Ag substituting for Ni (site 6 of 7) in Co6Ni7Cu [P3m1] (4.76% Ag) was studied in AM05, where its density of electronic states g(E) within roughly 0.4 eV on either side of the Fermi level equals 1.153 states/eV per atom, its spin polarization ratio near the Fermi energy equals -63.53 %, its total magnetic moment per cell equals 41.03 μ_B and its maximum atom-resolved spin moment equals 1.688 μ_B.
La3SnO2 [I4/mmm, #139] was studied in DFT-HSE06, where its density of electronic states g(E) within roughly 0.4 eV on either side of the Fermi level equals 0.310 states/eV per atom.